compound & space group & system & measured & functional & remark & result \\
\hline
monoclinic Ta$_{6}$C$_{2}$NCl$_{6}$ & C2/m & - & - & r2SCAN+rVV10 & - & atomic volume 16 Å3/atom \\
hexagonal KTaMo$_{2}$Se$_{6}$ & P$\bar{6}$2m & - & - & r2SCAN+rVV10 & - & atomic volume 25 Å3/atom \\
CsTa13GaTe4 & Pmmm & - & - & r²SCAN & - & density ρ 11.73 g/cm^3; energy relative to the most stable decomposition products 99 meV/atom; cohesive energy (E$_{coh}$) 6.32 eV per atom; electronic density of states at the Fermi level N(E$_{F}$) 0.56 per eV per atom \\
trigonal ordered Ge$_{0.75}$Si$_{0.25}$O$_{2}$ & P3$_{1}$21 & - & - & r²SCAN & - & depth of the in-gap state of the self-trapped hole 2.08 eV; self-trapping energy of the hole polaron 0.80 eV \\
trigonal K$_{3}$Y$_{3}$AgMg$_{4}$GaSe$_{3}$S$_{9}$ & P3 & - & - & r²SCAN & - & density ρ 3.27 g/cm^3; energy relative to the most stable decomposition products 28 meV/atom; cohesive energy (E$_{coh}$) 4.27 eV per atom \\
V5W3O20 & P1 & - & - & r2SCAN+U & - & G-modulus 52 GPa; Young's modulus of elasticity 137 GPa \\
orthorhombic VIr$_{4}$Zn$_{3}$(010) slab & Pmmn & - & - & r²SCAN & - & electron work function 5.0 eV \\
monoclinic LiCd$_{3}$InS$_{5}$(001) slab & Pm & against: CdS & - & band alignment (HSE06, as a correction to r2SCAN+rVV10) & - & barrier height for electron injection from CdS (HSE06) -0.56 eV; HSE06 valence band offset (hole barrier) from CdS 0.44 eV; minimum band offset relative to CdS (HSE06) -0.56 eV \\
CaGeO3 perovskite & Pnma & - & - & DD-r2SCANH with spin-orbit coupling & - & theoretical band-gap energy 5.0 eV \\
hexagonal Sc$_{2}$Fe$_{3}$Co & P6$_{3}$/mmc & - & - & r²SCAN & - & ΔH$_{f}$ -0.2 eV per atom \\
Mg3ZnIn8S16 & P-4m2 & - & - & HSE06 & - & theoretical band-gap energy 2.7 eV \\
tetragonal CaPb$_{3}$W$_{4}$O$_{16}$ & P$\bar{4}$ & - & - & r²SCAN & - & total magnetic moment per atom 0.0 μ_B/atom \\
rhombohedral Mo$_{3}$S$_{3}$Br(10$\bar{1}$1) slab & R$\bar{3}$ & - & - & r²SCAN & on (10−11), nearest to Mo and S & dissociative adsorption barrier of gas-phase H$_{2}$O (r2SCAN) 0.19 eV; E$_{a}$(H$_{2}$O* dissociation, r2SCAN) 1.08 eV; H$_{2}$O dissociation TS energy (r2SCAN) 0.19 eV; adsorption energy ΔE$_{ads}$ of H$_{2}$O dissociated into neighboring fragments, calculated with r2SCAN 0.08 eV \\
orthorhombic WCoP(012) slab & Pnma & spin-restricted & - & r²SCAN & - & electron work function 4.5 eV \\
tetragonal SrCu$_{2}$O$_{2}$ & I4$_{1}$/amd & - & density = 5.51 g/cm³ (single crystal, direct density measurement) & optB86b-vdW & - & density ρ 5.61 g/cm^3; energy relative to the most stable decomposition products 13 meV/atom \\
Ti8NiIn3B12 & P-3 & (0001) surface & - & the study of adsorption in HSE06+D4 (starting from r2SCAN's structures) & - & adsorption energy of hydrogen from HSE06 with the D4 dispersion correction -0.84 eV; adsorption energy E$_{ads}$ of CO calculated using HSE06 with the D4 dispersion correction -1.59 eV; E$_{ads}$(H) − E$_{ads}$(CO) (HSE06+D4) 0.75 eV \\